Calculated properties

Crystal, System, Functional, Remark, Result
Ge-Sn bond breaking by HF(aq) in GeSn modeled as a GeF₃-SnH₃ cluster, "3 further explicit waters, etchant at 1 mol/L, an alternative to the lowest path found, associative path", LC-ωPBE-D3(BJ)/SMD//B3LYP-D4, "this method missed its lab check; rough, as a constrained structure stands in for a saddle", Gibbs energy of activation at 25 °C taken as the largest increase from the reactants or any preceding minimum 206.0 kJ mol⁻¹
water attack on cluster-modeled Ta₂O₅ (TaO(OH)₂-OTaO(OH)₂) with Ta-O bond rupture in aqueous solution, "3 further explicit waters, in pure water, hydrolysis", r2SCAN-D4/SMD//B3LYP-D4, "this method missed its lab check; the metal has fewer neighbors than in many solids, so may react far more easily than its film; the metal may hold too few waters; ωB97M-V's barriers on metals are below measured ones; forms with a further bridge, which can be much lower, were left out", Gibbs energy of activation at 25 °C taken as the largest increase from the reactants or any preceding minimum 63.4 kJ mol⁻¹; log10 of the pseudo-first-order Eyring rate constant per bond in s⁻¹ at 25 °C in pure water 1.7
aqueous cleavage of the Si-F bond of Si(SiH3)3-F (a cluster model of silicon after a halogen's etch) by water (helped by F⁻), "3 further explicit waters, etchant at 1 mol/L, an alternative to the lowest path found, direct path with no adduct", LC-ωPBE-D3(BJ)/SMD//B3LYP-D4, this method missed its lab check, Gibbs energy of activation at 25 °C taken as the largest increase from the reactants or any preceding minimum 53.2 kJ mol⁻¹
reaction of the OH⁻ anion with GaCl₂(H₂O)–AsH₂ (model compound for GaAs) that cleaves the Ga–As linkage in water, "3 further explicit waters, etchant at 1 mol/L, an alternative to the lowest path found, hydrolysis", r2SCAN-D4/SMD//B3LYP-D4, "this method missed its lab check; the metal has fewer neighbors than in many solids, so may react far more easily than its film; the metal may hold too few waters; ωB97M-V's barriers on metals are below measured ones", Gibbs energy of activation at 25 °C taken as the largest increase from the reactants or any preceding minimum 123.5 kJ mol⁻¹
Ti-O bond breaking by H₃PO₄(aq) in TiO₂ modeled as a Ti(OH)₂F-OTi(OH)₃ cluster, "3 further explicit waters, etchant at 1 mol/L, an alternative to the lowest path found, a path on which the metal first binds the new group", ωB97M-V/C-PCM//B3LYP-D4, "this method missed its lab check; rough, as a constrained structure stands in for a saddle; the metal has fewer neighbors than in many solids, so may react far more easily than its film; the metal may hold too few waters; ωB97M-V's barriers on metals are below measured ones; forms with a further bridge, which can be much lower, were left out", Gibbs energy of activation at 25 °C taken as the largest increase from the reactants or any preceding minimum 61.5 kJ mol⁻¹
"Si-O scission by H₃PO₄ (aqueous, HSQ cluster model SiH₂(OH)-OSiH₃)", "3 further explicit waters, etchant at 1 mol/L, associative path", r2SCAN-D4/SMD//B3LYP-D4, this method missed its lab check, "Gibbs energy of activation at 25 °C taken as the largest increase from the reactants or any preceding minimum 59.6 kJ mol⁻¹; log₁₀(k_TST/s⁻¹) per bond (25 °C, [etchant] = 1 M) 2.4"
"Si(OH)F₂-OSiH₃ + 2 HF reaction (aqueous, Si-O cleavage, SiO₂ cluster model)", "3 further explicit waters, etchant at 1 mol/L, its parts already together, associative path", ωB97M-V/C-PCM//B3LYP-D4, this method missed its lab check, Gibbs energy of activation at 25 °C taken as the largest increase from the reactants or any preceding minimum 50.1 kJ mol⁻¹; log10 of the pseudo-first-order Eyring rate constant per bond in s⁻¹ at 25 °C and 1 mol/L preassociated etchant 4.0
Si–O bond cleavage in SiH(OH)₂–OSiH₃ (hydrogen silsesquioxane cluster model) by HF with H₃O⁺ in aqueous solution, "3 further explicit waters, etchant at 1 mol/L, its parts already together, an alternative to the lowest path found, associative path", DLPNO-CCSD(T)/CBS//B3LYP-D4 plus ωB97M-V/SMD solvation, this method missed its lab check, Gibbs energy of activation at 25 °C taken as the largest increase from the reactants or any preceding minimum 71.4 kJ mol⁻¹
reaction of the HF₂⁻ anion with Ge(SiH₃)₃–SiH₃ (model compound for SiGe) that cleaves the Ge–Si linkage in water, "3 further explicit waters, etchant at 1 mol/L, direct path with no adduct", PBE0-D3(BJ)/SMD//B3LYP-D4, this method missed its lab check; ωB97M-V's barriers for Ge and SiGe are far above those from measured etch rates, "Gibbs energy of activation at 25 °C taken as the largest increase from the reactants or any preceding minimum 187.3 kJ mol⁻¹; log₁₀(k_TST/s⁻¹) per bond (25 °C, [etchant] = 1 M) -20.0"
water attack on cluster-modeled ZrO₂ (Zr(OH)₃-OZr(OH)₃) with Zr-O bond rupture in aqueous solution, "3 further explicit waters, in pure water, hydrolysis", ωB97M-V/C-PCM//B3LYP-D4, "this method missed its lab check; the metal has fewer neighbors than in many solids, so may react far more easily than its film; the metal may hold too few waters; ωB97M-V's barriers on metals are below measured ones; forms with a further bridge, which can be much lower, were left out", Gibbs energy of activation at 25 °C taken as the largest increase from the reactants or any preceding minimum 67.6 kJ mol⁻¹; log10 of the pseudo-first-order Eyring rate constant per bond in s⁻¹ at 25 °C in pure water 1.0
Si–H bond cleavage in the silicon cluster model Si(SiH₃)₂(OH)-H by HF₂⁻ in aqueous solution, "3 further explicit waters, etchant at 1 mol/L, associative path", ωB97M-V/C-PCM//B3LYP-D4, this method missed its lab check, "Gibbs energy of activation at 25 °C taken as the largest increase from the reactants or any preceding minimum 54.3 kJ mol⁻¹; log₁₀(k_TST/s⁻¹) per bond (25 °C, [etchant] = 1 M) 3.3"
the aqueous cleavage of the Si-O bond of Si(OH)F2-OSi(OH)3 (a cluster model of SiO2) by water (helped by H3PO4), "3 further explicit waters, etchant at 1 mol/L, associative path", ωB97M-V/C-PCM//B3LYP-D4, this method missed its lab check, "Gibbs energy of activation at 25 °C taken as the largest increase from the reactants or any preceding minimum 67.3 kJ mol⁻¹; log₁₀(k_TST/s⁻¹) per bond (25 °C, [etchant] = 1 M) 1.0"